Simulation summary

compound & case & functional & remark & result \\
\hline
perovskite SrHfO3 with 2 Al for Hf and 1 O vacancy in 8 formula units & lowest arrangement found, stress-free, space group Amm2, pseudocubic axes a ≤ b ≤ c & PBEsol on r²SCAN+rVV10 geometries & not checked against measurements & mean Z*aa(Sr) 2.51 e; average Born dynamical charge of Sr along b 2.51 e; average c-axis Born charge of strontium 2.54 e; mean Z*aa(Hf) 5.45 e; average Born dynamical charge of Hf along b 5.45 e; average c-axis Born charge of hafnium 5.71 e \\
perovskite compound SrHfO3 & (001) film, +1% biaxial epitaxial strain, Pnma, apc ≤ bpc & PBEsol on r²SCAN+rVV10 geometries & not checked against measurements & mean Z*aa(Sr) 2.54 e; average Born dynamical charge of Sr along b 2.54 e; average c-axis Born charge of strontium 2.45 e; mean Z*aa(Hf) 5.69 e; average Born dynamical charge of Hf along b 5.69 e; average c-axis Born charge of hafnium 5.77 e \\
Ruddlesden-Popper Sr3Ti2O7 & (001) film at -3% biaxial strain, space group Ccce, the ideal Ruddlesden-Popper cell's axes a ≤ b & PBEsol on r²SCAN+rVV10 geometries & not checked against measurements & mean Z*aa(Sr) 2.45 e; average Born dynamical charge of Sr along b 2.45 e; average c-axis Born charge of strontium 2.69 e; mean Z*aa(Ti) 7.34 e; average Born dynamical charge of Ti along b 7.34 e; average c-axis Born charge of titanium 5.44 e \\
4-formula-unit SrTiO3 perovskite supercell with 1 La substituted for Sr and 1 Al for Ti & lowest arrangement found, (001) film clamped to the lattice of SrVO3, space group P2, pseudocubic axes a ≤ b & PBEsol on r²SCAN+rVV10 geometries & not checked against measurements; for one orientation of the dopants & mean Z*aa(Sr) 2.58 e; average Born dynamical charge of Sr along b 2.51 e; average c-axis Born charge of strontium 2.67 e; mean Z*aa(La) 4.09 e; average Born dynamical charge of La along b 4.39 e; average c-axis Born charge of lanthanum 4.36 e \\
perovskite SrTiO3 with 1 W for Ti and 1 Sr vacancy in 8 formula units & lowest arrangement found, stress-free, space group R3, pseudocubic axes a ≤ b ≤ c & PBEsol on r²SCAN+rVV10 geometries & not checked against measurements & mean Z*aa(Sr) 2.54 e; average Born dynamical charge of Sr along b 2.54 e; average c-axis Born charge of strontium 2.54 e; mean Z*aa(Ti) 7.01 e; average Born dynamical charge of Ti along b 7.01 e; average c-axis Born charge of titanium 7.01 e \\
4-formula-unit SrTiO3 perovskite supercell with 1 La substituted for Sr and 1 Al for Ti & lowest-energy arrangement identified, (001) epitaxial film, biaxial misfit strain +2%, P1, apc ≤ bpc & PBEsol on r²SCAN+rVV10 geometries & not checked against measurements; for one orientation of the dopants & mean Z*aa(Sr) 2.60 e; average Born dynamical charge of Sr along b 2.59 e; average c-axis Born charge of strontium 2.57 e; mean Z*aa(La) 4.34 e; average Born dynamical charge of La along b 4.23 e; average c-axis Born charge of lanthanum 4.12 e \\
Sn-substituted perovskite SrTiO3 (4 Sn on Ti sites per 8 formula units) & Cc structure, single quasi-random supercell, no applied stress, pseudo-cubic axes a, b, c from shortest to longest & PBEsol on r²SCAN+rVV10 geometries & not checked against measurements & mean Z*aa(Sr) 2.49 e; average Born dynamical charge of Sr along b 2.58 e; average c-axis Born charge of strontium 2.58 e; mean Z*aa(Ti) 6.35 e; average Born dynamical charge of Ti along b 6.10 e; average c-axis Born charge of titanium 6.10 e \\
perovskite superlattice with SrTiO3 and CaTiO3 layered parallel to the (110) plane & repeat unit of 1 then 1 cation planes, zero applied stress, space group P42mc, axes a ≤ b of the pseudocubic cell & PBEsol on r²SCAN+rVV10 geometries & not checked against measurements & mean Z*aa(Sr) 2.50 e; average Born dynamical charge of Sr along b 2.50 e; average c-axis Born charge of strontium 2.57 e; mean Z*aa(Ca) 2.51 e; average Born dynamical charge of Ca along b 2.51 e; average c-axis Born charge of calcium 2.57 e \\
perovskite SrTiO3 with 1 Y_Ti and 1 Ta_Ti substitutions in 8 formula units & lowest-energy configuration found, zero stress, space group P1, pseudocubic axes with a ≤ b ≤ c & PBEsol on r²SCAN+rVV10 geometries & not checked against measurements & mean Z*aa(Sr) 2.55 e; average Born dynamical charge of Sr along b 2.55 e; average c-axis Born charge of strontium 2.54 e; mean Z*aa(Ti) 6.28 e; average Born dynamical charge of Ti along b 6.27 e; average c-axis Born charge of titanium 5.88 e \\
perovskite superlattice with SrTiO3 and SrZrO3 layered parallel to the (110) plane & 1:1 cation-layer sequence, relaxed to zero stress, P21, apc ≤ bpc & PBEsol on r²SCAN+rVV10 geometries & not checked against measurements & mean Z*aa(Sr) 2.51 e; average Born dynamical charge of Sr along b 2.53 e; average c-axis Born charge of strontium 2.53 e; mean Z*aa(Zr) 6.41 e; average Born dynamical charge of Zr along b 6.38 e; average c-axis Born charge of zirconium 5.94 e \\
Hf-substituted perovskite SrTiO3 (1 Hf on Ti sites per 4 formula units) & (111) film clamped to the lattice of SrRuO3, space group P1, pseudocubic axes a ≤ b ≤ c & PBEsol on r²SCAN+rVV10 geometries & not checked against measurements; for one orientation of the dopants & mean Z*aa(Sr) 2.50 e; average Born dynamical charge of Sr along b 2.51 e; average c-axis Born charge of strontium 2.60 e; mean Z*aa(Hf) 6.40 e; average Born dynamical charge of Hf along b 6.39 e; average c-axis Born charge of hafnium 6.53 e \\
rocksalt SrO/BaO (110) superlattice & 2 and 1 cation planes in turn, stress-free, space group Immm, pseudocubic axes a ≤ b & PBEsol on r²SCAN+rVV10 geometries & not checked against measurements & mean Z*aa(Sr) 2.48 e; average Born dynamical charge of Sr along b 2.48 e; average c-axis Born charge of strontium 2.41 e; mean Z*aa(Ba) 2.70 e; average Born dynamical charge of Ba along b 2.70 e; average c-axis Born charge of barium 2.90 e \\
perovskite superlattice with SrTiO3 and CaHfO3 layered parallel to the (111) plane & 3 and 1 cation planes in turn, stress-free, space group R3, pseudocubic axes a ≤ b ≤ c & PBEsol on r²SCAN+rVV10 geometries & not checked against measurements & mean Z*aa(Sr) 2.51 e; average Born dynamical charge of Sr along b 2.51 e; average c-axis Born charge of strontium 2.51 e; mean Z*aa(Ca) 2.50 e; average Born dynamical charge of Ca along b 2.50 e; average c-axis Born charge of calcium 2.50 e \\
Hf-alloyed RP Sr3Ti2O7 (2 Ti → Hf per 2 f.u.) & lowest arrangement found, stress-free, space group Cc, the ideal Ruddlesden-Popper cell's axes a ≤ b & PBEsol on r²SCAN+rVV10 geometries & not checked against measurements & mean Z*aa(Sr) 2.41 e; average Born dynamical charge of Sr along b 2.41 e; average c-axis Born charge of strontium 2.73 e; mean Z*aa(Ti) 6.56 e; average Born dynamical charge of Ti along b 6.56 e; average c-axis Born charge of titanium 5.36 e \\
4-formula-unit SrTiO3 perovskite supercell with 1 Al substituted for Ti and 1 F for O & lowest-energy configuration found, zero stress, space group P4, pseudocubic axes with a ≤ b ≤ c & PBEsol on r²SCAN+rVV10 geometries & not checked against measurements & mean Z*aa(Sr) 2.51 e; average Born dynamical charge of Sr along b 2.51 e; average c-axis Born charge of strontium 2.68 e; mean Z*aa(Ti) 6.52 e; average Born dynamical charge of Ti along b 6.52 e; average c-axis Born charge of titanium 5.94 e \\
Zn-substituted perovskite SrTiO3 (1 Zn on Sr sites per 8 formula units) & stress-free, space group Amm2, pseudocubic axes a ≤ b ≤ c & PBEsol on r²SCAN+rVV10 geometries & not checked against measurements & mean Z*aa(Sr) 2.45 e; average Born dynamical charge of Sr along b 2.59 e; average c-axis Born charge of strontium 2.59 e; mean Z*aa(Zn) 2.56 e; average Born dynamical charge of Zn along b 2.23 e; average c-axis Born charge of zinc 2.23 e \\
8-formula-unit perovskite SrTiO3 cell containing 1 Sc in place of Ti and 1 H on interstitial sites & lowest-energy configuration found, zero stress, space group P1, pseudocubic axes with a ≤ b ≤ c & PBEsol on r²SCAN+rVV10 geometries & not checked against measurements & mean Z*aa(Sr) 2.53 e; average Born dynamical charge of Sr along b 2.53 e; average c-axis Born charge of strontium 2.59 e; mean Z*aa(Ti) 6.67 e; average Born dynamical charge of Ti along b 6.37 e; average c-axis Born charge of titanium 6.38 e \\
Ruddlesden-Popper Sr3Ti2O7 with 2 La for Sr and 2 Al for Ti in 2 formula units & lowest arrangement found, stress-free, space group Cmcm, the ideal Ruddlesden-Popper cell's axes a ≤ b & PBEsol on r²SCAN+rVV10 geometries & not checked against measurements & mean Z*aa(Sr) 2.41 e; average Born dynamical charge of Sr along b 2.41 e; average c-axis Born charge of strontium 2.95 e; mean Z*aa(La) 4.47 e; average Born dynamical charge of La along b 4.47 e; average c-axis Born charge of lanthanum 3.57 e \\
perovskite compound SrTiO3 & Cm phase, (110) film biaxially strained by -0.5%, pseudocubic setting with a ≤ b & PBEsol on r²SCAN+rVV10 geometries & not checked against measurements; its symmetry isn't settled & mean Z*aa(Sr) 2.55 e; average Born dynamical charge of Sr along b 2.56 e; average c-axis Born charge of strontium 2.53 e; mean Z*aa(Ti) 7.23 e; average Born dynamical charge of Ti along b 7.23 e; average c-axis Born charge of titanium 7.30 e \\
perovskite SrHfO3 with 1 Ga_Hf and 1 Ta_Hf substitutions in 8 formula units & minimum-energy configuration among those sampled, fully optimized, P-1 symmetry, a ≤ b ≤ c in pseudocubic notation & PBEsol on r²SCAN+rVV10 geometries & not checked against measurements & mean Z*aa(Sr) 2.55 e; average Born dynamical charge of Sr along b 2.55 e; average c-axis Born charge of strontium 2.50 e; mean Z*aa(Hf) 5.71 e; average Born dynamical charge of Hf along b 5.71 e; average c-axis Born charge of hafnium 5.73 e \\
Ruddlesden-Popper Sr4Ti3O10 & (001) film at -2% biaxial strain, space group Cmce, the ideal Ruddlesden-Popper cell's axes a ≤ b & PBEsol on r²SCAN+rVV10 geometries & not checked against measurements & mean Z*aa(Sr) 2.46 e; average Born dynamical charge of Sr along b 2.46 e; average c-axis Born charge of strontium 2.67 e; mean Z*aa(Ti) 7.31 e; average Born dynamical charge of Ti along b 7.31 e; average c-axis Born charge of titanium 5.92 e \\
Sn-substituted perovskite SrTiO3 (7 Sn on Ti sites per 8 formula units) & single SQS realization in space group P-1, no external stress, a ≤ b ≤ c in the pseudocubic frame & PBEsol on r²SCAN+rVV10 geometries & not checked against measurements & mean Z*aa(Sr) 2.51 e; average Born dynamical charge of Sr along b 2.54 e; average c-axis Born charge of strontium 2.56 e; mean Z*aa(Sn) 4.39 e; average Born dynamical charge of Sn along b 4.39 e; average c-axis Born charge of tin 4.39 e \\
perovskite (SrHfO3)_8 cell with 1 O missing and Sc occupying 2 of the Hf positions & lowest-energy ordering sampled, stress-free Pm structure, pseudocubic axes labeled so that a ≤ b ≤ c & PBEsol on r²SCAN+rVV10 geometries & not checked against measurements & mean Z*aa(Sr) 2.53 e; average Born dynamical charge of Sr along b 2.45 e; average c-axis Born charge of strontium 2.50 e; mean Z*aa(Hf) 5.71 e; average Born dynamical charge of Hf along b 5.60 e; average c-axis Born charge of hafnium 5.58 e \\
perovskite compound SrZrO3 & (110) film, -2% biaxial epitaxial strain, Pnma, apc ≤ bpc & PBEsol on r²SCAN+rVV10 geometries & not checked against measurements & mean Z*aa(Sr) 2.51 e; average Born dynamical charge of Sr along b 2.51 e; average c-axis Born charge of strontium 2.43 e; mean Z*aa(Zr) 5.90 e; average Born dynamical charge of Zr along b 5.90 e; average c-axis Born charge of zirconium 6.02 e \\